Relaxed structures from a DFT study of the reaction PH3(g) → PH2* + H* (dissociative adsorption) at the two atoms of one dimer (bare Si and bare Si) on clean Si(001)-2×1

They can include metastable forms and reference structures, such as a clean host or a free molecule. Learned potentials proposed many of the starting structures, and made any amorphous part.

A slab (H35PSi112), relaxed in r2SCAN+rVV10 with the first 64 atoms held:
148
Lattice="15.3748 0 0 0 15.3748 0 0 0 25" pbc="T T F"
H 1.922 0.789 6
H 5.766 0.789 6
H 9.609 0.789 6
H 13.453 0.789 6
H 1.922 3.055 6
H 5.766 3.055 6
H 9.609 3.055 6
H 13.453 3.055 6
H 1.922 4.633 6
H 5.766 4.633 6
H 9.609 4.633 6
H 13.453 4.633 6
H 1.922 6.899 6
H 5.766 6.899 6
H 9.609 6.899 6
H 13.453 6.899 6
H 1.922 8.476 6
H 5.766 8.476 6
H 9.609 8.476 6
H 13.453 8.476 6
H 1.922 10.742 6
H 5.766 10.742 6
H 9.609 10.742 6
H 13.453 10.742 6
H 1.922 12.32 6
H 5.766 12.32 6
H 9.609 12.32 6
H 13.453 12.32 6
H 1.922 14.586 6
H 5.766 14.586 6
H 9.609 14.586 6
H 13.453 14.586 6
Si 1.922 1.922 6.968
Si 5.766 1.922 6.968
Si 9.609 1.922 6.968
Si 13.453 1.922 6.968
Si 1.922 5.766 6.968
Si 5.766 5.766 6.968
Si 9.609 5.766 6.968
Si 13.453 5.766 6.968
Si 1.922 9.609 6.968
Si 5.766 9.609 6.968
Si 9.609 9.609 6.968
Si 13.453 9.609 6.968
Si 1.922 13.453 6.968
Si 5.766 13.453 6.968
Si 9.609 13.453 6.968
Si 13.453 13.453 6.968
Si 0 1.922 8.327
Si 3.844 1.922 8.327
Si 7.687 1.922 8.327
Si 11.531 1.922 8.327
Si 0 5.766 8.327
Si 3.844 5.766 8.327
Si 7.687 5.766 8.327
Si 11.531 5.766 8.327
Si 0 9.609 8.327
Si 3.844 9.609 8.327
Si 7.687 9.609 8.327
Si 11.531 9.609 8.327
Si 0 13.453 8.327
Si 3.844 13.453 8.327
Si 7.687 13.453 8.327
Si 11.531 13.453 8.327
Si 3.879 0 9.694
Si 7.65 0 9.693
Si 11.571 0 9.677
Si 15.328 0 9.675
Si 3.889 3.843 9.674
Si 7.649 3.844 9.676
Si 11.57 3.841 9.692
Si 15.338 3.843 9.693
Si 3.879 7.687 9.692
Si 7.652 7.687 9.692
Si 11.575 7.687 9.672
Si 15.33 7.687 9.675
Si 3.889 11.531 9.674
Si 7.649 11.531 9.676
Si 11.57 11.533 9.692
Si 15.338 11.532 9.693
Si 1.902 0 10.942
Si 9.621 0 10.946
Si 1.939 3.844 10.939
Si 9.6 3.843 10.944
Si 1.904 7.688 10.941
Si 9.627 7.687 10.939
Si 1.939 11.531 10.939
Si 9.6 11.531 10.944
Si 13.45 0 11.127
Si 5.768 3.843 11.124
Si 13.452 7.687 11.125
Si 5.768 11.531 11.124
Si 5.765 0 11.158
Si 13.452 3.845 11.158
Si 5.764 7.687 11.153
Si 13.452 11.531 11.158
Si 1.921 1.924 12.269
Si 9.606 1.922 12.273
Si 1.922 5.766 12.266
Si 9.612 5.763 12.259
Si 1.922 9.609 12.267
Si 9.612 9.612 12.26
Si 1.921 13.452 12.268
Si 9.606 13.453 12.272
Si 5.769 5.753 12.545
Si 13.442 5.78 12.549
Si 5.769 9.622 12.546
Si 13.442 9.595 12.549
Si 5.766 13.439 12.55
Si 5.765 1.936 12.55
Si 13.449 1.909 12.551
Si 13.448 13.466 12.551
Si 0.103 1.809 13.803
Si 11.421 1.813 13.806
Si 3.738 2.037 13.802
Si 7.789 2.036 13.808
Si 3.741 5.652 13.797
Si 7.815 5.667 13.763
Si 0.101 5.875 13.796
Si 11.415 5.894 13.807
Si 0.101 9.498 13.797
Si 11.415 9.481 13.806
Si 3.74 9.724 13.798
Si 7.815 9.706 13.763
Si 3.738 13.34 13.802
Si 7.789 13.338 13.808
Si 0.103 13.565 13.802
Si 11.42 13.563 13.807
Si 2.865 0.001 14.532
Si 8.662 0 14.539
Si 0.978 3.843 14.534
Si 10.551 3.856 14.52
Si 2.86 7.688 14.519
Si 0.978 11.53 14.534
Si 10.55 11.52 14.52
Si 8.547 7.687 14.747
Si 8.329 3.862 15.236
Si 0.642 7.686 15.247
Si 8.328 11.511 15.236
Si 0.643 -0.001 15.26
Si 10.884 0.001 15.259
Si 3.203 3.847 15.263
Si 10.904 7.688 15.312
Si 3.203 11.531 15.263
P 7.615 7.685 16.84
H 6.208 7.688 16.92
H 7.95 6.585 17.649
H 7.954 8.781 17.654
